Simulation summary

nickel (100) surface, bare before adsorption, with 8.3 × 10¹⁴ N atoms/cm² adsorbed, reaction N(g) → N(surface), periodic surface cell, 0.96 nm² in area / rev-vdW-DF2//r²SCAN+rVV10 (remark: r2SCAN+rVV10 missed its lab check; its electronic state is in doubt) / mean reaction energy (from zero up to this coverage) -6.06 eV
initially bare β-Si3N4(10-10), after replacing 1.5 N per nm² by 3 F each, reaction N(surface) + 3/2 F2(g) → 3 F(surface) + 1/2 N2(g), 1.32 nm² cell / RPBE//r²SCAN+rVV10 (remark: not checked against measurements; a rebuilt layer, which a real surface needn't reach) / mean reaction energy (from zero up to this coverage) -14.21 eV
monolayer MoS$_2$ with 1.4 S per nm² replaced by F, reaction S(surface) + 1/2 F2(g) → F(surface) + 1/2 S2(g), periodic surface cell, 1.40 nm² in area / r²SCAN+rVV10 (remark: not checked against measurements) / mean reaction energy (from zero up to this coverage) 0.04 eV
AlN(10-10), with one F on each top Al and one H on each top N, after adsorbing 4.3 HF per nm², reaction HF(g) → HF(surface, split or whole), periodic surface cell, 0.93 nm² in area / r²SCAN+rVV10 (remark: not checked against measurements; a rebuilt layer, which a real surface needn't reach) / mean reaction energy (from zero up to this coverage) -1.13 eV / mean reaction energy (from 2.2 per nm² up to this coverage) -1.19 eV
aluminum (111) surface, bare before adsorption, with 4.8 × 10¹⁴ N atoms/cm² adsorbed, reaction NH3(g) → N(surface) + 3/2 H2(g), periodic surface cell, 0.83 nm² in area / RPBE//r²SCAN+rVV10 (remark: r2SCAN+rVV10 missed its lab check; a rebuilt layer, which a real surface needn't reach) / mean reaction energy (from zero up to this coverage) -0.17 eV
H-adsorbed InP(110) (θ = 4.1 H/nm², initially adsorbate-free surface), reaction 1/2 H2(g) → H(surface), periodic surface cell, 1.47 nm² in area / RPA@PBEsol//r²SCAN+rVV10 (remark: r2SCAN+rVV10 missed its lab check on metals) / mean reaction energy (from zero up to this coverage) -0.12 eV
rearranged form of bare monoclinic HfO2(001), after adsorbing 11.4 HCl per nm², reaction HCl(g) → HCl(surface, split or whole), 1.05 nm² cell / HSE06//r²SCAN+rVV10 (remark: not checked against measurements; a rebuilt layer, which a real surface needn't reach) / mean reaction energy (from zero up to this coverage) -1.05 eV / mean reaction energy (from 8.5 per nm² up to this coverage) -0.80 eV
initially bare Si0.5Ge0.5(100), with buckled dimers (p(2×2)), after adsorbing 0.8 HCl per nm², reaction HCl(g) → HCl(surface, split or whole), periodic surface cell, 1.23 nm² in area / rev-vdW-DF2//r²SCAN+rVV10 (remark: r2SCAN+rVV10 missed its lab check on metals; one random arrangement of the alloy) / mean reaction energy (from zero up to this coverage) -2.09 eV
hydroxylated α-quartz SiO$_2$(0001) (9.7 geminal silanols per nm²) with 9.7 OH per nm² exchanged for F, reaction OH(surface) + 1/2 F2(g) → F(surface) + 1/2 O2(g) + 1/2 H2(g), periodic surface cell, 1.44 nm² in area / RPBE//r²SCAN+rVV10 (remark: not checked against measurements) / mean reaction energy (from zero up to this coverage) -0.64 eV
Br-adsorbed NiAl(110) (θ = 1.1 Br/nm², initially adsorbate-free surface), reaction HBr(g) → Br(surface) + 1/2 H2(g), periodic surface cell, 0.92 nm² in area / RPBE//r²SCAN+rVV10 (remark: r2SCAN+rVV10 missed its lab check) / mean reaction energy (from zero up to this coverage) -0.75 eV
surface obtained by adsorbing 7.2 HF per nm² on bare a-Al$_2$O$_3$, reaction HF(g) → HF(surface, split or whole), periodic surface cell, 1.11 nm² in area / HSE06//r²SCAN+rVV10 (remark: not checked against measurements; a rebuilt layer, which a real surface needn't reach; one patch of a glass that a learned potential made) / mean reaction energy (from zero up to this coverage) -1.46 eV / mean reaction energy (from 5.4 per nm² up to this coverage) -1.11 eV
copper (100) surface, bare before adsorption, with 3.9 × 10¹⁴ Br atoms/cm² adsorbed, reaction 1/2 Br2(g) → Br(surface), periodic surface cell, 1.01 nm² in area / RPBE//r²SCAN+rVV10 (remark: r2SCAN+rVV10 missed its lab check) / mean reaction energy (from zero up to this coverage) -1.55 eV / mean reaction energy (from 1.0 per nm² up to this coverage) -1.56 eV